Calculated properties

Crystal  System  Method  Remark  Result
alpha-cristobalite SiO$_{2}$ (101) surface carrying 4.9 × 10¹⁴ single silanols/cm²  band of the antisymmetric Hf-Cl stretch of Cl bonded to Hf (mixed with the skeletal bend at Hf bonded to two Cl and three O; 2 modes per cell) at the reacting site after the step O-HfCl3* + iPrOH → O-HfCl2(OiPr)* + HCl (earlier: HfCl4 binds at O-H and loses Cl as HCl), supercell cross-section 1.6 nm²  r2SCAN+rVV10  such values missed their lab check in r2SCAN+rVV10; the product may have lower forms; less sure, as it couples to atoms that were held  harmonic wavenumber of the band's lowest mode 338 cm-1; harmonic wavenumber of the band's highest mode 346 cm-1
β-Si$_{3}$N$_{4}$(0001) with NH$_{2}$ and NH coverages of 6.0 and 6.0 nm⁻²  band of the umbrella of CH3 bonded to C (6 modes per cell) at the reacting site after the step N-H* + Mo(NtBu)2(NMe2)2 → N-Mo(NtBu)2(NMe2)* + HNMe2, supercell cross-section 1.5 nm²  r2SCAN+rVV10  such values missed their lab check in r2SCAN+rVV10; the product may have lower forms  harmonic wavenumber of the band's lowest mode 1364 cm-1; harmonic wavenumber of the band's highest mode 1402 cm-1; harmonic wavenumber (as seen by a field normal to the surface) 1376 cm-1; harmonic wavenumber (as seen by a field parallel to the surface) 1368 cm-1
silicon (001) (clean, 2x1 reconstruction)  band of the Si-H stretch of SiH2 bonded to Cl and Ge (2 modes per cell) at the reacting site after the step SiH3Cl(g) → SiH2Cl* + H* (at the two atoms of one dimer (bare Si and bare Ge)), supercell cross-section 2.4 nm²  r2SCAN+rVV10  the product may have lower forms  harmonic wavenumber of the band's lowest mode 2197 cm-1; harmonic wavenumber of the band's highest mode 2231 cm-1